Computed values

| Formula | Space group | Case | Functional | Remark | Result |
|---|---|---|---|---|---|
| ZrSi2-type HfSi2 | - | - | r²SCAN with spin–orbit coupling | not checked against measurements | ballistic conductance per unit area across the (001) plane 0.406 ×10¹⁵ S/m²; ballistic conductance per unit area across the (100) plane 0.353 ×10¹⁵ S/m²; ballistic conductance per unit area across the (010) plane 0.216 ×10¹⁵ S/m²; ballistic conductance per unit area across the (110) plane 0.348 ×10¹⁵ S/m²; ballistic conductance per unit area across the (101) plane 0.376 ×10¹⁵ S/m²; ballistic conductance per unit area across the (011) plane 0.399 ×10¹⁵ S/m² |
| tungsten silicide WSi2 | I4/mmm | randomly distributed O interstitials, defect-to-lattice-site ratio 5.8:100 | r²SCAN on PBEsol geometries | - | N(E_F) 0.097 states/(eV atom) |
| anatase-phase TiO2 | - | (100) film at +2% biaxial strain, space group Imma, the ideal anatase cell's axes | DFT (PBEsol) | the same calculation in r2SCAN+rVV10 missed its lab check; r2SCAN+rVV10 missed a lab check of how strain shifts anatase's soft mode | soft-mode frequency (E ∥ a) 261 cm-1; soft-mode frequency along the b axis 172 cm-1; soft-mode wavenumber along c 312 cm-1; soft-mode fraction of the ionic dielectric constant along a 0.74; relative contribution of the soft mode to the lattice dielectric constant along b 0.93; soft-mode fraction of the ionic dielectric tensor component ε_ion,cc 0.99 |
| electron-attachment-induced fragmentation of vapor-phase PbS2 into PbS⁻ and neutral S | - | - | CCSD(T)//ωB97X-D3(BJ) | not checked against measurements | 0 K thermochemical limit for the reaction 0.63 eV |
| Zr | P63/mmc | (0001) I1 intrinsic stacking fault, 2% in-plane biaxial tension (strain) | LDA on r²SCAN geometries | not checked against measurements | planar fault energy 160 mJ/m² |
| Al | Fm-3m | interstitial Al, Al-Al dumbbell on Al's site, oriented about ⟨100⟩ | r2SCAN meta-GGA | not checked against measurements | defect formation energy 3.40 eV |
| gas-phase reaction GeMe3(nBu) → GeMe3 + nBu | - | - | r²SCAN-D4//PBE0-D3(BJ) | - | bond dissociation enthalpy at 298 K 294.9 kJ/mol |
| SrTiO3-based perovskite alloy with 6 Y on the Sr sublattice and 6 Al on the Ti sublattice per 8 formula units | - | single SQS, zero stress, space group Pm, pseudocubic axes a ≤ b ≤ c | r²SCAN+rVV10 | not checked against measurements; omits the quantum motion that keeps real SrTiO3 non-polar; includes local shifts around the defects | mean Ti polar displacement along the a axis 0.000 Å; mean polar displacement Δ_Ti along b 0.019 Å; mean polar off-centring of titanium along the c axis 0.004 Å; point-charge polarization with formal ionic charges 1.4 μC/cm2 |
| indium gallium zinc oxide InGaZnO4 | P2/m | Si-vacancy pair (SiGa–VZn), Ga and Zn ordered in rows, charge 0, spin 1/2, about C1 symmetry, nucleus: Ga with 5 O at 1.87 to 2.18 Å, 1.89 Å from the atom with the most spin | DD-PBE0 on HSE06 geometries | this charge is never the stable one | ⁶⁹Ga quadrupolar coupling constant C_Q -11.4 MHz; spin-up minus spin-down electron count in the atom's Voronoi cell -0.009 electrons |
| 4H-SiC | - | substitutional Hf impurity at the C site (HfC), site 2b, first coordination shell 4 × Si, average site–Si distance 1.88 Å | r2SCAN meta-GGA | the spin is unsure | unpaired electron number in the q = +3 state 1; unpaired electron number in the q = +2 state 0.0; unpaired electron number in the q = +1 state 1; unpaired electron number in the q = 0 state 0.0; unpaired electron number in the q = -1 state 1; μ_Hf in the PAW sphere at defect charge state q = +3 0.29 Bohr magnetons |
| the reaction Rh(C2H4)(Cp)* → Rh(C2H4)* + (Cp)* on Si-terminated MnP-type RhSi(011) (axes b < a < c) | - | - | r²SCAN+rVV10//rev-vdW-DF2 | this method puts whole depositions too far uphill | reaction energy with each species adsorbed separately 0.10 eV |
| Al(CH3) adsorbed on Al-terminated θ-CuAl2(001) | - | A = 1.46 nm² | r²SCAN+rVV10//rev-vdW-DF2 | not checked against measurements | E_form per adsorbate (mean, 0.7 nm⁻², reference states Al(s), CH4(g), H2(g)) 0.44 eV; E_form per adsorbate (mean, 9.6 nm⁻², reference states Al(s), CH4(g), H2(g)) 0.40 eV |
| wurtzite ZnO | P63mc | As on Zn's site, charge +3 | r2SCAN meta-GGA | - | distance of the arsenic atom from its nominal lattice position 0.01 Å |
| amorphous Si44O66 (SiOₓ, x = 1.5) | - | reaction Si-O + H2O → Si-OH + H-O of one molecule with one Si-O bond, for one 1.64 Å bond between the attacked Si (bound to 3 O, 1 Si) and the leaving O (bound to 2 Si, bond angle 141°), selected for a low-energy transition state | PBE0-D3(BJ) on r²SCAN+rVV10 geometries | the same calculation in r2SCAN+rVV10 missed its lab check on reaction energies; the glass is a bond-switching model | energy change on reaction, starting from the free gas and the gas-free glass (negative when favoured) -0.04 eV |
| one S atom filling a single Mo vacancy 5.0 Å beneath the Si-terminated (112) facet of tetragonal-phase MoSi2 | - | S displaced from the lattice site after relaxation | BEEF-vdW on rescaled rev-vdW-DF2 geometries | the same calculation in rev-vdW-DF2 missed its lab check on pure metals | S-for-Mo substitutional energy with μ(S) = E(H2S, gas) − E(H2, gas) and μ(Mo) = E(solid Mo) per atom 4.95 eV |
| non-crystalline Al2O3 with 7.2 surface OH groups per square nanometer | - | MoOCl4 adsorbed on a full inhibitor layer of butylphosphonic acid (bound by BuPO3H2 + OH* → PC4H10O3* + H2O; 5.4 per nm²), less one molecule per cell,, supercell area 1.11 nm², p_gas = 10 Pa | transition-state theory on rev-vdW-DF2//r²SCAN+rVV10 | not checked against measurements; one patch of a glass that a learned potential made; the reference layer relaxed to a lower form; the slab has a lower form; with estimated vibrations | log10 θ_eq of the intact molecule at 400 °C, neglecting reactions -7.4 |
| bare Cu(111) surface | - | reaction Hf(NMe2)4 → Hf(NMe2)3* + NMe2* (Hf(NMe2)4 = tetrakis(dimethylamido)hafnium) at a full inhibitor layer of 3-hexyne (bound by hexyne → C6H9* + ½ H2; 2.7 per nm²), supercell area of 1.48 nm² | r²SCAN+rVV10 | an unconfirmed saddle | r‡(Hf–N) for the reacting atoms 3.20 Å; r‡(Hf–Cu) for the reacting atoms 4.46 Å; r‡(N–Cu) for the reacting atoms 3.32 Å |
| gaseous BCl3(thf) | - | thf: tetrahydrofuran | PBE0-D3(BJ) | - | smallest B-Cl interatomic distance, central atom to ligand 1.816 Å; longest center-to-ligand B-Cl distance 1.838 Å; B-O bond distance, center to ligand 1.574 Å; q_IAO of the central B 0.18 e; central-atom B charge from Bader charge analysis 2.09 e |
| gaseous InMe(iPr)⁺ | - | singlet, cation of: isopropyl(methyl)indium | ωB97X-D3(BJ) | - | zero-point vibrational energy (ZPVE) 3.532 eV |
| Pt substituting for one Al atom in the top layer of Al/Ru-terminated RuAl(110) | - | - | r²SCAN+rVV10 on rescaled rev-vdW-DF2 geometries | the same calculation in rev-vdW-DF2 missed its lab check on pure metals; the slab may have a lower magnetic state | formation energy of substitutional Pt on the Al site (referenced to the elemental solids) 1.57 eV; seg. energy (ref. like site at depth 4.2 Å, negative favors this site) -0.33 eV |
| elementary step *Si(CH3)2(OC(CH3)(CHC(CH3)(O))) → *Si(CH3)(OC(CH3)(CHC(CH3)(O))) + *CH3 over Co(0001) | - | - | harmonic transition-state theory on rev-vdW-DF2 | this method missed its lab check on barriers | base-10 logarithm of the forward reaction rate constant in s⁻¹ at 200 °C 7.1; base-10 logarithm of the forward reaction rate constant in s⁻¹ at 300 °C 8.0; base-10 logarithm of the forward reaction rate constant in s⁻¹ at 400 °C 8.7; log10 of the reverse reaction rate per site in s⁻¹ at unit coverages and 300 °C 5.0 |
| SiClN(C(CH3)(NCH(CH3)2))(CH(CH3)2)* → iPr-amd* + SiCl* on the Si-terminated NiSi2(111) surface | - | iPr-amd: N,N'-diisopropylacetamidinate | harmonic transition-state theory on RPBE//rev-vdW-DF2 | the barrier may be too low, as DFT didn't follow the whole path | base-10 logarithm of the forward reaction rate constant in s⁻¹ at 200 °C 7.1; base-10 logarithm of the forward reaction rate constant in s⁻¹ at 300 °C 8.2; base-10 logarithm of the forward reaction rate constant in s⁻¹ at 400 °C 8.9; log10 of the reverse reaction rate per site in s⁻¹ at unit coverages and 300 °C 6.2 |
| hafnium copper silicide Hf2CuSi4 | Cmcm | structure optimized with r2SCAN, axes chosen so that b > a > c | r²SCAN with spin–orbit coupling | - | average Fermi velocity 5.66 ×10⁵ m/s |
| bare Ru(0001) | - | reaction HfCp(NMe2)3 → Hf(C5H5)(NMe2)2* + NMe2* (HfCp(NMe2)3 = (cyclopentadienyl)tris(dimethylamido)hafnium) at a full inhibitor layer of ethanethiol (bound by EtSH → C2H5S* + ½ H2; 6.3 per nm²), 1.57 nm² cell, gas at 10 Pa | transition-state theory on rev-vdW-DF2//r²SCAN+rVV10 | not checked against measurements; from a constrained structure, not a true saddle; the final products' energy is unknown; with estimated vibrations | log10 of the net rate per site in s⁻¹ at 150 °C, ignoring competing reactions -72.0; log10 of the net rate per site in s⁻¹ at 250 °C, ignoring competing reactions -59.6; log10 of the net rate per site in s⁻¹ at 350 °C, ignoring competing reactions -51.1 |
| monoclinic HfO2 | P21/c | substitutional Ni impurity at the Hf site (NiHf), charge +2, spin 1, about C1 symmetry, nucleus: O with 3 Hf at 2.06 to 2.12 Å, 4.67 Å from the atom with the most spin | HSE06 hybrid DFT | a lower, rearranged state exists | isotropic part of the ¹⁷O hyperfine tensor -6.74 MHz; oxygen-17 anisotropic hyperfine constant b, defined by A∥ = a + 2b -7.72 MHz; electric quadrupole interaction constant eQV_zz/h of O-17 -0.72 MHz; electric field gradient asymmetry parameter 0.88; spin-up minus spin-down electron count in the atom's Voronoi cell 0.089 electrons; s-orbital spin population in the atom's PAW sphere 0.002 electrons |
| tungstenite (WS2) | P63/mmc | interstitial H atom (H_i), 2H polytype, at the measured lattice, charge -1, atom: W with 6 S at 2.37 to 2.71 Å, 4.2 Å from the defect | PBEsol ΔSCF on r²SCAN geometries | such values missed their lab check, which had only other elements | W 4f core-level shift (CLS) referenced to the ideal bulk crystal -0.97 eV |
| a-Y2Si2O7 | - | reaction Si-O + H2O → Si-OH + H-O of one molecule with one Si-O bond, local environment of one typical 1.66 Å bond: 4 O around the attacked Si, 1 Si and 2 Y around the leaving O, whose remaining bonds make 99° and 126° with that bond | PBE0-D3(BJ) on r²SCAN+rVV10 geometries | barely checked against measurements; a learned potential made the glass; other bonds change too; probably about 0.2 eV too low, to judge by coupled cluster on molecules; the search is unsure in glasses with a metal; a higher saddle may lie on the way | transition state energy E_TS (referenced to the free gas and pristine glass) 1.26 eV |
| the gas-phase oxidative addition Ru(CO)3 + HI → RuHI(CO)3 | - | - | ωB97M-V//ωB97X-D3(BJ) | this method missed its lab check on transition metals' reaction enthalpies | ΔH_rxn at 298 K -246.8 kJ/mol; reaction free energy ΔG at 100 °C and 1 bar -189.4 kJ/mol; reaction free energy ΔG at 200 °C and 1 bar -173.5 kJ/mol; reaction free energy ΔG at 300 °C and 1 bar -157.6 kJ/mol; reaction free energy ΔG at 400 °C and 1 bar -141.6 kJ/mol |
| wurtzite GaN | P63mc | P-H pair (P_N–H_i), charge +1, atom: N with 1 H at 1.02 Å and 3 Ga at 1.95 to 1.98 Å, 1.0 Å from the defect | PBEsol ΔSCF on r²SCAN geometries | such values missed their lab check | N 1s core-level shift (CLS) referenced to the ideal bulk crystal 1.03 eV |
| 2H-MoS2 | - | F-H pair (F_S–H_i), 2H polytype, at the measured lattice, charge 0, Cs symmetry, local vibrational mode: the 3rd highest of 3, a bend or wag of H across its bonds to Mo and F | r2SCAN meta-GGA | - | harmonic vibrational frequency 663 cm-1; harmonic wavenumber with deuterium substituted for the hydrogen atom of the defect 503 cm-1 |
| the gas-phase dissociation ReO2(NMe2) → ReO2 + NMe2 | - | - | PBE0-D3(BJ)//ωB97X-D3(BJ) | not checked against measurements | bond strength (BDE, 0 K) 4.32 eV |
| amorphous In-Ga oxide (In:Ga = 1:2) | - | O atom (bonded to 1 In and 3 Ga; 2.43 Å from the defect) at an O vacancy holding one H (charge -1; as H on metal; the missing O was bonded to 2 In and 2 Ga; nearest metals Ga at 1.9 Å, Ga at 2.4 Å, In at 2.5 Å, In at 2.6 Å and In at 2.7 Å) | r2SCAN meta-GGA | such values missed their lab check; a learned potential made the glass; metals trap two of the electrons, and in HSE06 such forms are almost never as stable as charge +1 | oxygen-17 quadrupolar coupling C_Q 2.77 MHz; quadrupolar asymmetry parameter η_Q 0.74 |